DFT results

According to r2SCAN meta-GGA, TlCr5S8 (C2/m, monoclinic) (remark: not the ground state) has a maximum local spin moment of 2.907 μ_B.
According to BEEF-vdW, the (110) surface of Ca3PbH2 (Cmcm) (13.9 Å film) has an E_vac − E_CBM of 3.08 eV.
At the r2SCAN meta-GGA level, Zr2TiNbN4 (1 1 0) (P4mm, tetragonal) (film thickness 8.9 Å) shows a nearest-neighbor distance averaged over all atoms of 2.133 Å, a slab thickness between the outermost nuclei of 7.115 Å and a minimum distance between any two atoms of 2.013 Å.
At the HSE06+D3(BJ) level, Nb on the Si site in CdI2-type silicon disulfide (dopant: Nb, 6.25%) (remark: doubtful: the cells may differ in a second way, such as a distortion that only some of them made, so their differences needn't come from the stated change) shows a theoretical widest gap in the density of states around EF of 0.906 eV and a theoretical electronic gap between occupied and empty levels of 0.906 eV.
At the DFT-LDA level, AuCuF6 (0 1 0) (P21/c, monoclinic) (film thickness 5.5 Å) (remark: doubtful: it includes the strain energy of another functional's geometry) shows a surface energy of 0.88 J m-2.
At the HSE06 hybrid DFT level, Zr4SnC2Se (P-6m2, hexagonal) (remark: doubtful: it includes the strain energy of another functional's geometry) shows a ΔEf of -1.16 eV per atom.
According to optB86b-vdW, FeNiB (Ima2, orthorhombic) has a magnetic moment per atom of 0.68 μB per atom.
According to MACE-MPA-0 (machine-learned potential), Co2Os2Ga (Cm) has a volume of 12.7 Å³ per atom.
According to rMS-RPBEl, a neutral P interstitial in In3AlPSb3 (Pmm2, orthorhombic) (32-atom simulation cell) has a cell spin magnetic moment of 0.999 μ_B and a maximum local spin moment of 0.197 μ_B.
According to HSE06+D3, SbH4I (P4/nmm, tetragonal) has an isotropic Poisson ratio (VRH) of 0.288.
According to HSE06+D3(BJ), Ga on the Sn site in SnSSe (P63mc, hexagonal) (1 in every 8 substituted) has a theoretical electronic gap between occupied and empty levels of 0.000 eV.
At the mBEEF level, La on the Sr site (site 2 of 2) in BaSr2Cu (R3m, rhombohedral) (1 in every 14 substituted) (remark: doubtful: it includes the strain energy of another functional's geometry) shows an energy of substitution of 0.16 eV.
At the r²SCAN+SOC level, Nb on the Ti site (13-fold site) in Ti9In3O2 (P-3m1, trigonal) (1 in every 18 substituted) shows a N(E) within ~0.4 eV of EF of 0.885 states/eV per atom.
At the r²SCAN+rVV10 level, Pd2NiAu (11-20) (R-3m, rhombohedral) (film thickness 6.9 Å) shows a magnetic moment per atom of 0.39 μB per atom.
At the r2SCAN meta-GGA level, CoAu2Zn5 (1 0 0) (I4/mmm, tetragonal) (film thickness 7.9 Å) shows a N(E) within ~0.2 eV of EF of 0.343 states/eV per atom.
At the SG4 level, Ge substituting for P (site 2 of 4) in In5AlP4Sb2 (P1) (1 in 8) shows an energy of substitution of 1.09 eV.